First-principles data

cubic RaPo (space group Fm-3m, No. 225); r2SCAN+rVV10; electron density of states mass: 0.95 m_e; effective density of conduction states at 300 K: 2.3e+19 per cm³; distance to the next conduction band: 1.41 eV; hole mass: 0.69 m_e; hole density of states mass: 1.7 m_e; effective density of valence states at 300 K: 5.7e+19 per cm³
orthorhombic Fr(NH3)NH2 (space group Pnma, No. 62); r2SCAN meta-GGA; electron density of states mass: 0.37 m_e; effective density of conduction states at 300 K: 5.6e+18 per cm³; distance to the next conduction band: 1.31 eV; hole mass: 8.5 m_e; hole density of states mass: 13 m_e; effective density of valence states at 300 K: 1.2e+21 per cm³
davidlloydite (Zn3(AsO4)2·4H2O); r2SCAN meta-GGA; electron density of states mass: 0.43 m_e; effective density of conduction states at 300 K: 7.1e+18 per cm³; distance to the next conduction band: 2.34 eV; hole mass: 6.2 m_e; hole density of states mass: 11 m_e; effective density of valence states at 300 K: 9.4e+20 per cm³
triclinic C14H14IN3O3S (space group P-1, No. 2); r2SCAN+rVV10; electron density of states mass: 12 m_e; effective density of conduction states at 300 K: 1.1e+21 per cm³; distance to the next conduction band: 0.03 eV; hole mass: 9.0 m_e; hole density of states mass: 6.7 m_e; effective density of valence states at 300 K: 4.3e+20 per cm³